Computed values

Formula & System & Functional & Remark & Result \\
\hline
bare Si(100), with buckled dimers (p(2×2)) versus dried amorphous SiO2, with strained, exposed Si and 1.4 free OH per nm² & initial uptake of Si2H6 with no inhibitor, precursor supplied at 10 Pa & transition-state theory on optB88-vdW//r2SCAN+rVV10 (no better than guessing on published processes) & r2SCAN+rVV10 missed its lab check on sticking probabilities; first steps on ideal surfaces, not a film's selectivity; one patch of a glass that a learned potential made; the slab has a lower form; this approach missed its lab check on selectivity; uptake on dried SiO2 may be too low & log10 of the uptake rate on bare Si over that on dried SiO2 (400 °C) 3.3 \\
O interstitial in amorphous In-Ga-Zn-O (In:Ga:Zn = 5:1:3) & at a site where it rests at charge 0 as a peroxide ion, with O bonded to Zn at 2.02 Å, Zn at 2.03 Å, In at 2.40 Å, and O bonded to In at 2.13 Å, In at 2.14 Å & DD-PBE0 & a learned potential made the glass; not checked against measurements, and a related check on crystals missed; one site in one model; includes a lasting rearrangement of the glass & trap depth E$_{c}$ − E$_{t}$ (0/2-) 1.05 eV; trap level E$_{t}$ − E$_{v}$ (0/2-) 1.75 eV \\